DFT results

compound  space group  case  theory  result
Ba2Ga  Pnma  -  vdW-DF3-opt2  formation energy -0.26 eV/atom
monoclinic Zr8Ag32TeSe31  No. 8  -  HSEsol  volume 25.4 Å³/atom
Ta2NbRu3  Pmma  -  r²SCAN  net magnetic moment 0.00 μB/atom
PbPd3P16F48  I-4m2  -  r²SCAN+rVV10  density 2.64 g/cm³; energy above competing phases 103 meV/atom; cohesive energy 4.08 eV/atom
NaCo2Ga3  Cmcm  -  r²SCAN  density 5.86 g/cm³; energy above competing phases 33 meV/atom; cohesive energy 3.33 eV/atom; states at Fermi level 0.07 per eV per atom
hexagonal Ru19Sc5P12  No. 189  -  r²SCAN  bulk modulus 231 GPa
hexagonal BeDyGe  No. 187  -  r²SCAN  volume 17.8 Å³/atom
AgAsTeO6  P-31c  -  r²SCAN  net magnetic moment 0.00 μB/atom
monoclinic GaIn2Cu3Se6  No. 5  -  the study of doping limits (r²SCAN, against HSE06's band edges)  n-type doping limit below the conduction-band bottom -0.01 eV; p-type doping limit above the valence-band top -0.18 eV
SrNb2O6  P21/c  -  HSE  complexity factor of the electrons in HSE06 1.6; electron mass in HSE06, in the lightest direction 1.12 mₑ; electron mass in HSE06, in the heaviest direction 6.07 mₑ; least vertical distance from the electrons' band to the next, near its edge, in HSE06 0.09 eV; assured complexity factor of the electrons in HSE06 1.6; assured density-of-states mass of the electrons in HSE06 2.62 mₑ
rhombohedral AuSiP  No. 160  (11-20) slab  HSE06, as a correction to r²SCAN+rVV10  ionisation energy by HSE06 at the most stable face 6.13 eV; electron affinity by HSE06 4.76 eV
monoclinic Ti4N3  No. 12  (001) slab  r²SCAN  work function 3.40 eV